Computed values

According to HSE06-D3(BJ)//r²SCAN+rVV10, the reaction SiHCl3(g) → SiHCl2* + Cl* (dissociative adsorption) at two neighbouring atoms of a step's edge (bare Si and bare Si) on stepped (0001̄) surface of 4H-SiC (bilayer step height), all other surface sites capped by H (2.62 nm² slab cell) (remark: not checked against measurements; a structure isn't fully relaxed; its electronic state is in doubt) has an adsorption energy prior to reaction, negative for binding of -0.56 eV and an E(product) − E(separated reactants) of -3.59 eV.
According to DFT-r2SCAN, an O atom (bonded to 1 In, 1 Ga and 1 Zn at 1.83 to 2.12 Å) in low-density amorphous InGaZnO₄ (4.75 g/cm³) (pristine, quenched model 8) (remark: such values missed their lab check; a learned potential made the glass) has a NQCC C_Q for ¹⁷O of 5.11 MHz and a quadrupole asymmetry parameter η of 0.48.
According to RPBE on r²SCAN geometries, Pd substituting for Ta in amorphous TaN (sample mean, one value per site) (remark: not checked against measurements; a learned potential made the glass; some hops end in hardly any well; sites were chosen for an easy hop of the host's atom) has a migration barrier into a neighboring Ta vacancy of 0.17 eV.
At the DFT-r2SCAN level, H interstitial in amorphous In-Ga-Zn-O (In:Ga:Zn = 3:1:2) (charge: +1, species: hydroxyl, metal neighbors of O: Zn 2.01 Å, Ga 2.04 Å, Zn 2.23 Å, H to next O: 1.75 Å) (remark: a learned potential made the glass; this method's wavenumbers just missed their lab check) shows a ν_O-H (harmonic) of 3270 1/cm, a R_O-H of 0.987 angstrom and a H Bader charge of 0.61 e.
According to DFT-PBEsol, Si on Ru's site paired with one Ru vacancy in Ru₂Si in #62 (remark: the same calculation in r2SCAN missed its lab check on diffusion in compounds; a lower path may exist) has an activation enthalpy for diffusion parallel to c, ΔHf + ΔHm, at stoichiometry and 300 °C of 4.07 eV.
According to r²SCAN-D4//ωB97X-D3(BJ), the vapor-phase elimination of atomic F from SiFCl₂ to give SiCl₂ (remark: not checked against measurements) has an energy required to break the bond at T = 0 K of 4.89 eV.
According to HSE06-D3(BJ)//r²SCAN+rVV10, the etch step (*O)2(*SiH)SiH + HCl(g) → (*O)(*SiH)SiHCl + *OH (HCl breaking the Si-O back bond; O inserted in two of its back bonds) on Si(100)(2×1) with two H atoms per dimer (one on each Si) (periodic slab with a lateral area of 1.18 nm²) (remark: not checked against measurements) has a pre-reaction adsorption energy (negative = favorable) of -0.31 eV and an energy change on forming the product from the separated reactants of -0.14 eV.
At the CCSD(T)//ωB97X-D3(BJ) level, gaseous Nb(O)Me (name: methyloxoniobium) (remark: not checked against measurements) shows an ionization energy without geometry relaxation of 7.33 eV, a first adiabatic ionization energy of 7.31 eV and an EA (vertical) of 1.04 eV.
According to DFT-PBEsol, Cl substituting for Ni at the metastable form of the coincidence interface of Si-terminated NiSi2(111) with O-terminated α-quartz SiO2(0001) (A = 0.88 nm² per solute, coincidence lattice of 7:4 surface meshes, azimuthal rotation 19.1°, SiO₂ strained by 2.4% and 2.4%) (remark: not checked against measurements; an idealized interface, with no sites tried inside the SiO2; the partner has distorted; the clean interface may be only metastable; a lower, rearranged form isn't counted; the solute relaxes over 1 Å off that site) has an E_seg at the most stable segregation site, relative to a substitutional site in bulk NiSi₂ (negative if bound) of -4.88 eV.
At the LAK on r²SCAN geometries level, an O atom (bonded to 3 In and 1 Zn at 2.06 to 2.27 Å) in amorphous In-Ga-Zn oxide (In:Ga:Zn = 3:2:1) (defect-free, quenched sample 2) (remark: such values missed their lab check; a learned potential made the glass) shows a NQCC C_Q for ¹⁷O of 2.45 MHz.
According to LAK ΔSCF on r²SCAN geometries, an O atom (neighbours Ga at 1.80 Å (which has 4 O), Zn at 2.08 Å (4 O), In at 2.12 Å (5 O)) in amorphous 4:2:3 indium-gallium-zinc oxide (pristine, quenched model 6) (remark: not checked against measurements; a learned potential made the glass) has an O 1s binding energy relative to the average for oxygen in the defect-free film of 0.26 eV.
At the transition-state theory on PBEsol level, an isolated Ti adatom on 2 ML of pseudomorphic Ti on Ta(110) (remark: not checked against measurements; the added element's arrangement is assumed; only a scale, as the barrier is under 3 kT) shows a rate constant k_hop(400 °C) per path, second easiest direction of 7e+10 s⁻¹.
According to B2GP-PLYP-D3(BJ)//ωB97X-D3(BJ), gaseous MoOCl(NEtMe) (name: chloro(ethylmethylamido)oxomolybdenum) (remark: the singlet is spin-contaminated, so the true gap may differ much; a ground state's spin is unsure) has a singlet energy relative to the triplet (without ZPE) of 0.09 eV.
According to RPBE//r²SCAN+rVV10, the ligand transfer F* + SiCl4 → Cl* + SiFCl3, which hands Cl to a top Ga atom (originally bonded to 3 F and 2 O) on fluorinated beta-Ga₂O₃(010), 11.6 F/nm² (lateral cell area of 1.37 nm²) (remark: not checked against measurements; the surface is metastable, as it has a lower form) has a pre-reaction adsorption energy, negative for a bound state of 0.68 eV and an E(adsorbed products) − E(separated reactants) of 0.51 eV.
At the rev-vdW-DF2 on r²SCAN+rVV10 geometries level, the reaction P-O + NH3 → P-NH2 + H-O of one molecule with one P-O bond in BPSG (Si₂₈B₆P₄O₇₅ model, Si:B:P = 14:3:2) (for a representative 1.58 Å bond between the P under attack (bound to 4 O) and the leaving-group O (bound to 1 B and 1 P, bond angle 140°)) (remark: barely checked against measurements; the glass is a bond-switching model; other bonds change too; probably about 0.2 eV too low, to judge by coupled cluster on molecules) shows an ETS (vs. free gas + empty glass) of 1.57 eV.
According to rev-vdW-DF2, the reaction hfac* → CF3C(O)CC(CF3)O* + H* on Rh(211) (hfac: hexafluoroacetylacetonate) (remark: this method missed its lab check) has a transition-state energy relative to the adsorbed reactant of 0.95 eV.
At the LAK on r²SCAN geometries level, an O atom (bonded to 2 In and 2 Zn; 3.45 Å from the defect) at interstitial H (charge -1; as a hydroxyl; nearest metals Zn at 2.6 Å, In at 2.7 Å, In at 2.8 Å, Zn at 2.9 Å and Zn at 2.9 Å) in amorphous indium zinc oxide with an atomic In:Zn ratio of 1:3 (remark: such values missed their lab check; a learned potential made the glass; it may ionize in a larger cell; metals trap two of the electrons, and in HSE06 such forms are almost never as stable as charge +1) shows a NQCC C_Q for ¹⁷O of 1.99 MHz.
According to r²SCAN+rVV10, Mg/Hf co-doped rocksalt Al₀.₆₇Sc₀.₃₃N with 2.08% Mg and 2.08% Hf on the cation sites (stress-free, Al₃₀Sc₁₆HfMgN₄₈ SQS supercell, one configuration) (remark: not checked against measurements) has a cell length a of 4.231 angstrom.
According to ωB97M-V//ωB97X-D3(BJ), gaseous Ta(OMe)2⁻ (anion of: dimethoxotantalum) (remark: a ground state's spin is unsure) has a GS spin multiplicity of 3.
According to r²SCAN ΔSCF on r²SCAN+rVV10 geometries, a C atom (bonded to 3 H and N; one of 6 alike) of intact adsorbed SiH(NMe2)3 on Ir(111) slab with a p(2×2) array of O adatoms in threefold fcc positions (¼ monolayer) (coverage 0.98 × 10¹⁴ cm⁻²) (remark: its lab check passed, but had no case like this; at best metastable, as a reacted form is lower) has a C 1s core-level binding energy (CLBE, Fermi-level reference, aligned to one measured peak) of 285.19 eV.
According to HSE06 on r²SCAN+rVV10 geometries, polar orthorhombic (Pca21) Hf0.5Zr0.5O2 with La on 6.25% of the cation sites and compensating vacancies on 1.56% of the O sites ((001) film at +2% biaxial strain, one quasi-random Hf15Zr15La2O63 cell) (remark: not checked against measurements) has a theoretical energy band gap (counting any defect levels) of 4.93 eV.
At the DFT-r2SCAN level, tantalum nitride in #187 (isostructural with WC, tensile axis [0001], superposed isotropic tensile stress held at 2 GPa, remaining stresses relaxed, stress and strain with respect to the hydrostatically expanded crystal) (remark: past the first instability in r2SCAN) shows a smallest Christoffel matrix eigenvalue ρv² over all directions at 17.5% tensile strain of 40.8 GPa and a smallest Christoffel matrix eigenvalue ρv² over all directions at 27.5% tensile strain of -44.4 GPa.
According to DFT-r2SCAN, a Zn atom (neighbours O at 1.92, 1.97 and 2.00 Å; H at 1.75 Å; nearest metal In at 2.78 Å; 1.75 Å from the defect) at an O vacancy holding one H (charge +1; as H on metal; the missing O was bonded to 2 In and 2 Zn; nearest metals Zn at 2.0 Å, Zn at 2.1 Å, In at 2.1 Å, In at 2.4 Å and Zn at 3.4 Å) in amorphous In-Zn oxide (In:Zn = 1:2) (remark: not checked against measurements; a learned potential made the glass; without the cell's charged background, about 0.2 eV higher per unit of positive charge; with the core hole its sign may differ) has an initial-state contribution to the Zn 1s binding energy shift from the average over Zn atoms in the defect-free film of 0.92 eV and a ΔEB(Zn 1s, initial state) with respect to the same site in the defect-free cell of 0.64 eV.
According to DFT-HSE06, Sn-doped tetragonal ZrO₂ (P42/nmc) with 37.5% of the cation sites substituted (stress-free, Zr₂₀Sn₁₂O₆₄ SQS supercell, one configuration) (remark: the same calculation in r2SCAN+rVV10 missed its lab check; the tetragonal cell is distorted, and is tetragonal only on average; functionals disagree widely) has a mean static dielectric constant at fixed strain of 41.0, a lowest principal static κ at fixed strain of 15.8, an intermediate principal value of the clamped static dielectric tensor of 49.6 and a highest principal static k value at fixed strain of 57.5.
According to r²SCAN+rVV10, a surface Ru atom (bonded to H, 6 Al and 4 Ru, and to Si of the adsorbate; 0.1 Å above the adsorbate-free surface's top heavy atom) beside reacted SiHCl3 (split into Cl2Si (on Ru), H (on Ru) and Cl (on Al and Ru)) on bare RuAl(110) (coverage 1.00 per nm²) (remark: other products may be lower) has a d(Ru–H) of 1.75 angstrom, a shortest Ru–Al bond length of 2.58 angstrom, a longest Ru-Al bond distance of 2.65 angstrom, a smallest bonded Ru–Ru distance of 2.95 angstrom, a Ru-Ru bond length (max) of 3.03 angstrom and a distance from surface Ru to the bonded Si atom of the adsorbate of 2.30 angstrom.
According to ωB97X-D3(BJ), the transition state of the gas-phase reaction MoOCl4 + Si(OH)(OSiH3)3 → MoO(OSi(OSiH3)3)Cl3 + HCl (singlet path; second reactant: a molecular model of a lone silanol; surface modeled: silica) has a magnitude of ν_imag of 887 1/cm and a sum of Hirshfeld charges on the atoms of the first reactant of 0.07 e.
According to r²SCAN + Boltzmann transport, α′-Ag₃In in #221 (remark: this method missed its lab check) has a phonon contribution to the electrical resistivity at 295 K of 5.67 μΩ·cm, a phonon contribution to the electrical resistivity at 373 K of 7.20 μΩ·cm and a phonon contribution to the electrical resistivity at 673 K of 13.0 μΩ·cm.
At the ωB97M-V//ωB97X-D3(BJ) level, the reaction Mo(O₂CH)₂(g) + e⁻ → Mo(O₂CH)⁺(g) + O₂CH(g) + 2e⁻ (remark: not checked against measurements) shows a thermochemical reaction threshold ΔE(0 K) of 12.21 eV.
At the r²SCAN on r²SCAN+rVV10 geometries level, an O atom (in CH3O; bonded to C, and to 3 Mo of the surface) of reacted Si(nPr)(OMe)3 (split into C5H13O2Si (on Mo) and CH3O (on Mo)) on adsorbate-free Mo(110) (coverage 0.65 × 10¹⁴ cm⁻²) (remark: other products may be lower) shows an initial-state Bader charge of O (no core hole) of -1.20 e, a Bader charge of O with the core hole (hole charge included) of -0.77 e and an increase in the adsorbate's Bader electron population with the core hole (an overestimate of the charge transfer) of 0.52.
At the LAK + Landauer transport level, substitutional Ni on the Al site at the Σ5(210)[001] symmetric tilt grain boundary of CsCl-type NiAl (2.73 solutes per nm² of boundary) (remark: the same calculation in r2SCAN missed its lab check on pure metals' clean boundaries; may not be converged) shows a solute contribution to the specific grain boundary resistance of 0.181 fΩ m², a resistance-area product of 1.03 fΩ m², an electron reflection coefficient R (mean) of 51.1 % and a G/A (Landauer) of 0.4951 ×10¹⁵ S/m².
According to r²SCAN+rVV10 on rev-vdW-DF2 geometries, one Sn atom on free-standing pristine monolayer 1H-TaS2 (remark: this method missed its lab check; noisy, as this method makes the sheet falsely magnetic) has an adsorption energy at the most stable site, relative to the isolated atom (positive = bound) of 3.54 eV and a saddle-point energy for permeation relative to the free atom of 2.61 eV.
According to LAK, an O vacancy in an W(110)/monoclinic HfO₂(010)/W(110) stack with 5.6 more O per nm² (in m-HfO₂, 3.9 Å from the outermost atomic plane of the electrode at interface 1, coordinated by 3 Hf, 9.4×10¹³ cm⁻²) (remark: one site in one model) has a number of electrons transferred from the defect to the electrode (Bader) of 1.11.